Simulation summary

## CsCl-type CoTi
DFT (PBEsol) results
magnetic moment: 0.39 μB per atom